Computed values

MgRhCu2 in P4/mmm by hybrid DFT (HSE06) → electronic DOS in a window of about ±0.4 eV centered on the Fermi energy 0.339 states/eV per atom
MoVSe4 in Pmma, Cl substituting for Se (next to 1 Mo and 2 V), 1 in 16 by r²SCAN+rVV10 → electronic DOS in a window of about ±0.4 eV centered on the Fermi energy 0.312 states/eV per atom, degree of spin polarisation around E_F -29.36 %, total spin moment m_s of the cell 2.536 μ_B, largest local magnetic moment (spin contribution) 0.848 μ_B